Simulation summary

Compound	Symmetry	Functional	Remark	Result
YCrFe11	Imm2	r2SCAN	-	bulk resistivity times mean free path along the axis where the product is largest 26.3 ×10⁻¹⁶ Ω m²; spin polarization P of the electric current 69 %
NiFe(PO4)2	R3	r2SCAN+U	-	conduction-band density-of-states effective mass 5.5 m₀; effective density of states in the conduction band at room temperature 3.3e+20 cm⁻³; energy separation to the next conduction band of the same spin 0.11 eV; valence-band density-of-states effective mass 20 m₀; effective DOS N_v (T = 300 K) 2.2e+21 cm⁻³; E(VB) − E(VB−1) in the spin channel of the valence-band maximum 0.00 eV
Ti4Zn3Ga	Pmmm	r2SCAN	-	density of electronic states at ε_F 0.45 per eV per atom
SrCoAuP	P4/nmm	r2SCAN	-	elastic stiffness C11 161 GPa; elastic stiffness C12 50.3 GPa; elastic stiffness C13 51.6 GPa; elastic stiffness C33 109 GPa; elastic stiffness C44 21.8 GPa; elastic stiffness C66 67.2 GPa
Zr2MnFe	P4/mmm	r2SCAN	-	imaginary part of the interband dielectric function at 0.5 eV 47; imaginary part of the interband dielectric function at 0.75 eV 26; imaginary part of the interband dielectric function at 1 eV 16; imaginary part of the interband dielectric function at 1.25 eV 19; imaginary part of the interband dielectric function at 1.5 eV 20; imaginary part of the interband dielectric function at 2 eV 14
La5RuTe4	I4/m	r2SCAN+rVV10	-	volume per atom 33 Å³ per atom
Mg3HfZn4	I4/mmm	r2SCAN	metallic, and in good metals electrons carry most of the heat	K/G 1.87; longitudinal elastic wave velocity (v_l) 4.40 km/s; transverse acoustic velocity 2.46 km/s; mean sound velocity v_m 2.73 km/s; Θ_D 315 K; minimal lattice thermal conductivity (k_min) 0.77 W/mK
NaTlI2	R-3m	r2SCAN+rVV10	-	hole effective mass in the ab plane 1.1 m₀; effective mass of holes in the c direction 0.37 m₀